Simulation summary

| Compound | Space group | Case | Method | Atomic volume [Å3/atom] |
|---|---|---|---|---|
| ordered Mg0.4Zn0.6O | Imm2 | +0.5% (001) biaxial strain | r2SCAN | 11.9 |
| HfCoNiSi2 | I-4m2 | +2.4% (001) biaxial strain | PBEsol | 13.5 |